First-principles data

With r2SCAN+D3(BJ), we obtain for Liᵢ⁰ in Sb₃AsTe₃ in C2/m, #12 (42-atom host supercell, chemical potentials taken from the elemental phases) a defect formation enthalpy ΔH_f of -0.79 eV. With hybrid DFT (HSE06), we obtain for Cu_Pd⁰ (site 2 of 4) in Pd₉CuIn₂ in P4/mmm, #123 (24-atom host supercell, chemical potentials taken from the elemental phases) (remark: doubtful: it includes the strain energy of another functional's geometry) a defect formation enthalpy ΔH_f of 0.24 eV. With DFT (r2SCAN), we obtain for In_Pt⁰ in Mg₃RhPt₂In₃ in P31m, #157 (54-atom host supercell, chemical potentials taken from the elemental phases) (remark: doubtful: it includes the strain energy of another functional's geometry) a defect formation enthalpy ΔH_f of 1.37 eV. With TM, we obtain for V_In⁰ in Hf₅In₃ in P6₃/mcm, #193 (In-rich environment, 32 atoms per supercell) (remark: doubtful: it includes the strain energy of another functional's geometry) a defect formation enthalpy ΔH_f of 3.35 eV. Calculations on V_Si⁰ (site 2 of 6) in Si₅C in P4̄m2, #115 (C-rich environment, 48 atoms per supercell) with DFT (LDA) (remark: doubtful: it includes the strain energy of another functional's geometry) yield a defect formation enthalpy ΔH_f of 2.73 eV. With DFT-PBEsol, we obtain for a neutral Ca vacancy in Ca2Y3S6 in C2/m (33-atom cell, from the pure elements) a defect formation enthalpy ΔH_f of 2.80 eV. With DFT-PBEsol, we obtain for Y_In⁰ (site 3 of 3) in Y₂Sc₃In₃N₈ in P4̄m2, #115 (32-atom host supercell, chemical potentials taken from the elemental phases) a defect formation enthalpy ΔH_f of -4.18 eV. Calculations on a neutral Ga vacancy in Ba4SrGaAl5 in P-6m2 (44-atom cell, from the pure elements) with r2SCAN+SOC (remark: doubtful: it includes the strain energy of another functional's geometry) yield a defect formation enthalpy ΔH_f of 0.80 eV. With DFT (r2SCAN), we obtain for Oᵢ⁰ in Co₂PtNi in P4/mmm, #123 (32-atom host supercell, chemical potentials taken from the elemental phases) a defect formation enthalpy ΔH_f of -0.95 eV. Calculations on a neutral N vacancy in Mn6N in C2/m (28-atom cell, Mn-rich) with SevenNet-l3i5 (machine-learned potential) yield a defect formation enthalpy ΔH_f of 0.26 eV. Calculations on V_Hf⁰ (site 2 of 3) in Hf₃ZrS₆Se₂ in P3m1, #156 (48-atom host supercell, chemical potentials taken from the elemental phases) with DFT-PBEsol (remark: doubtful: it includes the strain energy of another functional's geometry) yield a defect formation enthalpy ΔH_f of 7.38 eV. With OFR2, we obtain for V_Mo⁰ (site 1 of 2) in WTiMo₂S₈ in Pmm2, #25 (24-atom host supercell, chemical potentials taken from the elemental phases) (remark: doubtful: it includes the strain energy of another functional's geometry) a defect formation enthalpy ΔH_f of 6.57 eV. With DFT (LDA), we obtain for V_In⁰ in InGa₃Te₂Se₂ in R3m, #160 (32-atom host supercell, chemical potentials taken from the elemental phases) (remark: doubtful: it includes the strain energy of another functional's geometry) a defect formation enthalpy ΔH_f of 2.15 eV. With r2SCAN+rVV10, we obtain for Hᵢ⁰ in FrNaH₂ in P4/nmm, #129 (32-atom host supercell, chemical potentials taken from the elemental phases) (remark: doubtful: the cell's symmetry or starting geometry may have kept it from a lower structure) a defect formation enthalpy ΔH_f of 2.16 eV. Calculations on Vac_O⁰ (site 1 of 3) in V₃O₇ in Pmmn, #59 (O-rich environment, 40 atoms per supercell) with MS1 (remark: doubtful: it includes the strain energy of another functional's geometry) yield a defect formation enthalpy ΔH_f of 1.99 eV. With PET-OMAD-S (machine-learned potential), we obtain for Gaᵢ⁰ in InGa₃P₃Sb in Pmm2, #25 (32-atom host supercell, chemical potentials taken from the elemental phases) a defect formation enthalpy ΔH_f of 2.13 eV.